rutile TiO2, Tc at the Ti position (Tc_Ti), charge +2, spin 1/2, about C2 symmetry, nucleus: Tc with 6 O at 1.74 to 2.12 Å, part of the defect and with the most spin
functional: PBEsol on HSE06 geometries
remark: transition-metal guests' couplings missed their lab check; the orbital term is left out, and may be large
⁹⁹Tc Fermi contact coupling: -210 MHz
technetium-99 anisotropic hyperfine coupling b (A∥ = a + 2b): -128 MHz